| Formula | System | Theory | Remark | Result |
|---|---|---|---|---|
| amorphous indium gallium zinc oxide with an atomic ratio of In:Ga:Zn = 2:1:2 | O vacancy holding two H (charge +2) | r2SCAN | not checked against measurements; a learned potential made the glass; with the core hole its sign may differ; some sites aren't minima in HSE06; some sites include a lasting rearrangement of the glass | scatter (1σ) of the initial-state O 1s binding-energy shift (among 7 sites, each averaged over the O other than a hydroxyl's within 4 Å of the defect, relative to the same atoms without it) 0.07 eV |
| amorphous indium gallium zinc oxide with an atomic ratio of In:Ga:Zn = 3:1:2 | interstitial H (charge +1) | r2SCAN | not checked against measurements; a learned potential made the glass; with the core hole its sign may differ; some sites aren't minima in HSE06; some sites include a lasting rearrangement of the glass | scatter (1σ) of the initial-state O 1s binding-energy shift (among 29 sites, each averaged over the O other than a hydroxyl's within 4 Å of the defect, relative to the same atoms without it) 0.09 eV |
| amorphous indium gallium zinc oxide with an atomic ratio of In:Ga:Zn = 1:2:1 | interstitial H (charge -1; with two electrons trapped on metals) | r2SCAN | not checked against measurements; a learned potential made the glass; with the core hole its sign may differ; some sites may ionize in a larger cell; most sites include a lasting rearrangement of the glass; most sites are probably less stable than at charge +1 | scatter (1σ) of the initial-state O 1s binding-energy shift (among 33 sites, each averaged over the O other than a hydroxyl's within 4 Å of the defect, relative to the same atoms without it) 0.11 eV |